WS2, sheet, +1% biaxial strain in its plane by Stillinger-Weber (force field) => E_strain 2.698 meV atom⁻¹, average in-plane stress (tensile positive) 1.494 N/m